Calculated properties

When Ni5Sb2 in C2/m is calculated with DFT (r2SCAN), the CIELAB lightness is 74, the color coordinate a* is 4, the CIELAB b* (+ yellow, − blue) is 8 and the metric chroma C*_ab is 9.